Computed values

orthorhombic Hf₃Ti₂Ta₇Au₃ (space group Cmmm) | DFT (PBEsol) | volume 17.9 Å³/atom
orthorhombic VRu₂Ir (space group Cmcm) | DFT (r2SCAN) | magnetic moment per atom 0.10 μB per atom
monoclinic Rb₂GdScO₄ (space group P2/m), gap: HSE06, wavelength: 589, thickness: 500 | r2SCAN+rVV10 with independent particles and HSE06's gap | spread in the absorption edge across light polarizations 0.14 eV | absorption coefficient at 589 nm 0.00 per μm | photovoltaic efficiency limit for an absorber thickness of 500 nm 0.0 % | high-frequency dielectric constant ε∞ in the independent-particle approximation 3.55 | constringence 38.6
orthorhombic RhPdP (space group Pnma), (001) face | DFT (r2SCAN) | surface formation energy 1.47 J m-2
tetragonal Hf₄O₅ (space group I4/m), (001) face | DFT (r2SCAN) | surface formation energy 0.88 J m-2
tetragonal CuHg₂GaTe₄ (space group I-42m) | r2SCAN+rVV10 | volume 30.6 Å³/atom
triclinic CuSc₂Ti₅O₁₄ (space group P-1), (01-2) face, on: cation | r2SCAN+U (remark: with the H2O split) | adsorption energy E_ads of H₂O on a surface metal or metalloid cation -1.71 eV | ΔΔE_ads(CO − H₂O) at a metal/metalloid ion site 1.12 eV
tetragonal Pb₂SeF₂ (space group I4/mmm), (001) face | r2SCAN+rVV10 | valence band maximum below the vacuum level 5.11 eV